Crystal; Symmetry; System; Functional; Remark; Result
amorphous In-Ga-Zn-O (In:Ga:Zn = 3:1:2); -; "In atom (bonded to 5 O; to 6 O without the defect; 2.65 Å from the defect) at an O vacancy (charge 0; the missing O was bonded to 4 In; nearest metals In at 2.0 Å, In at 2.1 Å, In at 2.2 Å, In at 2.6 Å and Ga at 3.5 Å)"; LAK on r²SCAN geometries; "such values missed their lab check, which had only other elements; a learned potential made the glass; includes a lasting rearrangement of the glass"; C_Q(¹¹⁵In) 232 MHz
Ge(100)-(2×1), with one Br on each dimer atom; -; etch step (*Ge)2(*GeBr)GeBr + HCl(g) → (*Ge)2GeBrCl + *GeHBr (HCl breaking the Ge-Ge dimer bond), 1.28 nm² cell; transition-state theory on HSE06-D3(BJ)//r²SCAN+rVV10 with a ωB97M-V cluster correction; r2SCAN+rVV10 missed its lab check on barriers; "log base 10 of the number of barrier crossings per second per open site from the gas at 25 °C and 1 Torr -29.6; log base 10 of the number of barrier crossings per second per open site from the gas at 250 °C and 1 Torr -15.6; log base 10 of the number of barrier crossings per second per open site from the gas at 600 °C and 1 Torr -8.0; log10 k (k in s⁻¹, reaction from the adsorbed state, 25 °C) -23.3; log10 k (k in s⁻¹, reaction from the adsorbed state, 250 °C) -8.4"
amorphous In-Ga oxide (In:Ga = 3:1); -; "O atom (bonded to 3 In and 1 Ga; 3.92 Å from the defect) at interstitial H (charge -1; as a hydroxyl; nearest metals Ga at 2.3 Å, Ga at 2.4 Å, In at 2.8 Å, In at 3.0 Å and In at 3.1 Å)"; HSE06 on r²SCAN geometries; "such values missed their lab check; a learned potential made the glass; it may ionize in a larger cell; metals trap two of the electrons, and in HSE06 such forms are almost never as stable as charge +1"; ¹⁷O quadrupole coupling constant (C_Q) 1.80 MHz
(0001)-oriented beta-Si₃N₄ with surface concentrations of 6.0 NH₂/nm2 and 6.0 NH/nm2; -; "reaction N-H* + N-Si(NH2)3* → (N)2Si(NH2)2* + NH3 (condensation; following N-H* + SiCl4 → N-SiCl3* + HCl and then N-SiCl3* + NH3 → N-SiCl2(NH2)* + HCl and then N-SiCl2(NH2)* + NH3 → N-SiCl(NH2)2* + HCl and then N-SiCl(NH2)2* + NH3 → N-Si(NH2)3* + HCl; the grafted Si is bonded to one NH of the surface), 1.50 nm² cell"; RPBE//r²SCAN+rVV10; "not checked against measurements; a higher saddle may lie on the way; the by-product is still bonded"; reverse activation energy relative to the adsorbed products 0.22 eV
(10-10) surface of AlN with one NH₂ group bonded to each outermost aluminum and one hydrogen atom to each outermost nitrogen; -; "band of the C-C stretch of CH3 bonded to C (mixed with the rock of CH3 bonded to C; the higher in wavenumber of 2 such; 2 modes per cell) at the reacting site after the step N-H* + Hf(NEtMe)4 → N-Hf(NEtMe)3* + HNEtMe, 0.9 nm² cell"; DFT-PBEsol; "not checked against measurements; the product may have lower forms; rough, from few k-points"; integrated IR absorption intensity per cell, summed over both in-plane polarisations 11 km/mol
bare Mo(110); -; "band of the C-H stretch of CH3 bonded to Mo and Si (the higher in wavenumber of 2 such; 2 modes per cell) at the reacting site before the step Cl* + SiMe3* → SiMe3Cl (earlier: SiMe3Cl dissociates at its bond to Cl), 1.1 nm² cell"; rev-vdW-DF2; such values missed their lab check in r2SCAN+rVV10; intensity-weighted band center in the harmonic approximation 2944 cm⁻¹
bare hex-La₂O₃(0001); -; ordered monolayer of the thiol C8H18S (R-SH → RS* + H*, R = octyl, H* on a surface anion); optB88-vdW on rev-vdW-DF2 geometries; "not checked against measurements; a small difference, which magnifies errors; at one density or more, includes a rearrangement of the surface"; "ΔE_rxn per additional molecule for a coverage change from 2.99 to 3.74 nm⁻² (exothermic if negative) -3.5 eV; ΔE_rxn per additional molecule for a coverage change from 3.74 to 4.99 nm⁻² (exothermic if negative) 0.0 eV"
near-interface V_O, monoclinic ZrO₂(001) on amorphous SiO₂; -; 0.8 Å into the monoclinic ZrO2 from interface 2, at a site bonded to 2 Zr, Fermi level at the VBM of monoclinic ZrO2, against O2 molecules; HISS; "one site in one model; not checked against measurements"; "defect formation energy E_f for q = +2 -2.67 eV; defect formation energy E_f for q = +1 1.67 eV; defect formation energy E_f for q = 0 6.70 eV; defect formation energy E_f for q = -1 12.47 eV; defect formation energy E_f for q = -2 18.89 eV"
bare α-quartz SiO2(0001), closed by siloxane bridges; -; "etch step (*O)2SiF2 + HF(g) + H2O(g) → (*O)SiF3 + *OH + H2O(g) (HF breaking the Si-O back bond, with H2O as the proton's relay; once the site has reacted with 2 HF), 1.44 nm² cell"; HSE06-D3(BJ)//r²SCAN+rVV10 with a ωB97M-V cluster correction; "r2SCAN+rVV10 missed its lab check on barriers; a better way to the gas may need less"; effective barrier (largest energy rise from an earlier to a later state along the pathway, including desorption) 0.57 eV
Mg diffusion along the coincidence interface of Rh(111) with Ti-terminated TiN(111); -; matched at 16:13 surface cells, rotated by 13.9°, TiN strained by -0.4% and -0.4%; DFT-r2SCAN; "this method missed its lab check; an idealized interface; metastable, as the host can rebuild around the defect"; "Mg_Rh–V_Rh pair migration barrier along [-101] 1.82 eV; Mg_Rh–V_Rh pair migration barrier along [1-21] 1.82 eV"
glassy Ga₂O₃; -; "Ga atom (bonded to 5 O; 3.82 Å from the defect) at interstitial H (charge -1; as a hydroxyl; nearest metals Ga at 2.4 Å, Ga at 2.4 Å, Ga at 2.5 Å, Ga at 3.0 Å and Ga at 3.2 Å)"; HSE06 on r²SCAN geometries; "such values missed their lab check; a learned potential made the glass; metals trap two of the electrons"; C_Q(⁷¹Ga) 22.4 MHz
adsorbate-free monoclinic HfO₂(-111); -; band of the Hf-Cl stretch of Cl bonded to Hf (one mode per cell) at the reacting site after the step MoCl5 → MoCl4* + Cl*, 1.3 nm² cell; r²SCAN+rVV10; the product may have lower forms; "average length of the bonds undergoing the stretching vibration 2.397 Å; bond-parallel Cartesian force constant k∥ between the two bonded atoms 10.0 eV/Å²"
a single Mn adatom on Al(110); -; -; r²SCAN+rVV10; "this method missed its lab check on metal adatoms; the adatom is metastable, as it's lower once it enters or rearranges the surface"; E_ads (vs. isolated atom, negative = bound) -3.105 eV
amorphous gallium-zinc oxide (2:1 Ga:Zn); -; "O atom (bonded to 2 Ga and 2 Zn; 3.08 Å from the defect) at an O vacancy with one H 3.6 Å away (charge -1; as H on metal; the missing O was bonded to 2 Ga and 1 Zn; the metals nearest to the vacant site are Ga at 1.5 Å, Ga at 1.6 Å, Zn at 2.1 Å, Ga at 3.2 Å and Ga at 3.2 Å)"; LAK on r²SCAN geometries; "such values missed their lab check; a learned potential made the glass; metals trap two of the electrons; includes a lasting rearrangement of the glass"; ¹⁷O quadrupole coupling constant (C_Q) -2.87 MHz
surface-hydroxylated α-Al₂O₃(0001) with bridge-bonded OH at an areal density of 15.3 nm⁻²; -; "band of the bend of OH bonded to two Al (mixed with the rock of CH3 bonded to Si; the lower in wavenumber of 2 such; 3 modes per cell) at the reacting site before the step O-SiMe3* + ZnEt2 → O-ZnEt* + SiMe3Et (earlier: SiMe3(NMe2) binds at O-H and loses NMe2 as HNMe2), 1.4 nm² cell"; r²SCAN+rVV10; -; fraction of the band's vibrational character from the assigned motion 53 %
interstitial H near the interface of orthorhombic HfO2(100) on amorphous SiO2; -; 1.9 Å into the amorphous SiO2 from interface 1, bonded to 1 O at charge +1, bonded to 1 Si at charge -1; DFT-HSE06; "one site in one model; its depth differs with its charge"; "M_tot (spin) for charge state -1 0.00 μ_B; closest-neighbor bond length of the H atom, to Si, charge state -1 1.480 Å; IAO charge of the H atom, charge state -1 -0.16 e"
AlH3(N(CH3)3) adsorbed on Ir(111) precovered with 3.1 acac per nm²; -; 1.61 nm² cell, acac: acetylacetonate; rev-vdW-DF2; "a bond is so stretched that an adsorbate may be little more than its pieces; the layer rearranges into a higher form than its reference, and a lower one may exist; an adsorbed state may be short-lived; it may split as it lands; the layer has a lower arrangement that the search missed; the search may have missed a lower arrangement of the layer"; "Bader charge on the adsorbate (net) 1.62 e; work function shift upon adsorption 0.00 eV; upper end of the adsorbate's harmonic vibrational spectrum 3083 cm⁻¹"
precursor complex for gas-phase protolysis, WO₂Cl₂ + (CH₃)₃CNH₂ → WO₂((CH₃)₃CNH)Cl + HCl; -; singlet; PW6B95-D3(BJ)//ωB97X-D3(BJ); not checked against measurements; enthalpy relative to the separated reactants at 298 K -94.7 kJ/mol
single added Mo atom in borophosphosilicate glass of composition B:P:Si = 3:2:14; -; charge +3, Fermi level at mid-gap, mean over cells' lowest sites; r²SCAN+rVV10 on r²SCAN geometries; "not checked against measurements; the glass is a bond-switching model"; "incorporation energy with respect to bulk Mo 6.50 eV; solution energy with a gas-phase Mo atom as reference 0.52 eV"
amorphous In-Ga-Zn-O (In:Ga:Zn = 1:4:1); -; "O atom (bonded to 2 Ga and 1 Zn; 2.88 Å from the defect) at an O vacancy holding two H (charge 0; as two H on metals; the missing O was bonded to 3 Ga; nearest metals Ga at 2.1 Å, Ga at 2.3 Å, Ga at 2.9 Å, Zn at 3.0 Å and Ga at 3.2 Å)"; HSE06 on r²SCAN geometries; "such values missed their lab check; a learned potential made the glass; includes a lasting rearrangement of the glass"; ¹⁷O quadrupole coupling constant (C_Q) 5.50 MHz
tantalum disilicide; P6₂22; tantalum vacancy adjacent to a boron interstitial defect, in a hole beside the vacant site; DFT-PBEsol; not checked against measurements; "formation energy relative to that of off-center B on Ta's site -0.60 eV; ΔEf relative to the most stable B site (Ta-rich limit set by E_f = 0 for a native defect) 4.95 eV; ΔEf relative to the most stable B site (Si-rich limit set by E_f = 0 for a native defect) 0.00 eV; formation energy above that of the most favorable B site, for chemical potentials at the middle of their allowed range 1.84 eV"
N in-diffusion at Si/Ti-terminated Ti₅Si₃(0001); -; the most weakly bound atom of an adsorbed layer of 4.2 N atoms/nm² (2 per cell), with the others left on the surface, from its most stable site on the surface to that up to 2.15 Å deep; rev-vdW-DF2; "not checked against measurements; metastable, as a structure with one of the layer's atoms under the surface lies lower; a whole plane shifted sideways, so it may depend on the slab's size; a lower route may have been missed; not the effective barrier, as the route passes a lower minimum that would trap the atom"; ETS − EIS without zero-point energy 0.40 eV
amorphous In-Ga-Zn-O (In:Ga:Zn = 10:1:1); -; "In atom (bonded to 6 O; to 5 O without the defect; 3.84 Å from the defect) at an O vacancy holding one H (charge +1; as H on metal; the missing O was bonded to 2 In and 1 Ga; nearest metals Ga at 2.0 Å, In at 2.3 Å, In at 2.7 Å, Zn at 3.7 Å and Ga at 3.8 Å)"; LAK on r²SCAN geometries; "such values missed their lab check, which had only other elements; a learned potential made the glass"; C_Q(¹¹⁵In) 255 MHz
a shorted capacitor of polar (Pca21) Hf0.5Zr0.5O2 (001) between Si-ended CoSi2(001) electrodes; -; 8 cation planes thick, ordered alloy, fluorite-type CoSi2 strained to fit the film, abrupt single-domain model, polarization counted from cubic fluorite, with 1/2 H added for each outermost cation at its top interface, polarized toward the top interface; RPBE on r²SCAN+rVV10 geometries; "not checked against measurements; the electrode is strained by up to 5.1%"; E⊥ in the film (normal to the film plane, negative if opposing P) -2.4 MV/cm